formula  space group  functional  DOS within ~0.2 eV of E_F [states/eV per atom]
CdCoSc₃  No. 194  DFT-PBEsol  1.217